Simulation summary

[r2SCAN+rVV10] bare (110)-oriented In0.5Ga0.5As substrate, etch step CH2F2(g) → CH2F (on 1 As) + F (on 1 Ga) (CH2F2 breaking its C-F bond), lateral cell size: 1.46 nm² (remark: the alloy is an ordered stand-in; charges from the smooth valence density): total Bader charge of the atoms that came from the gas (at the transition state) = -0.24 e, total Bader charge of the atoms that came from the gas (with the products adsorbed) = -0.93 e